DFT results

the gas-phase reaction FeCpMe(CO)2 → FeMe(CO)2 + Cp | PBE0-D3(BJ) | shortest Fe-C distance to the leaving ligand in the reactant: 2.091 Å | longest Fe-C distance to the leaving ligand in the reactant: 2.100 Å | total Wiberg-Mayer bond order to the leaving ligand: 1.23 | Bader charge on the leaving ligand in the reactant: -0.22 e | electronic dissociation energy to unrelaxed fragments: 503 kJ/mol